Computed values

Bis(ethylcyclopentadienyl)ruthenium adsorbed on a full inhibitor layer of butanoic acid (bound by nPrCOOH + OH* → C4H7O2* + H2O; 0.7 per nm²) on methyl-functionalized amorphous SiO2 (model of SiOCH) with 2.8 Si-CH3/nm² and 1.4 OH/nm² (in-plane cell area 1.45 nm²) was studied in transition-state theory on rev-vdW-DF2//r2SCAN+rVV10 (remark: not checked against measurements; one patch of a glass that a learned potential made; the slab may have a lower form; with estimated vibrations), where its log10 of the molecular desorption rate constant in s⁻¹ at 150 °C equals 12.2.

MoO2Cl2 adsorbed on a full inhibitor layer of 1-hexyne (bound by BuCCH → C6H9* + ½ H2; 5.6 per nm²), less one molecule per cell, on clean (100) surface of TiN (in-plane cell area 1.78 nm²) was studied in transition-state theory on rev-vdW-DF2//r2SCAN+rVV10 (remark: not checked against measurements; it binds more strongly between the inhibitors; with estimated vibrations), where its log10 of the molecular desorption rate constant in s⁻¹ at 250 °C equals 12.5.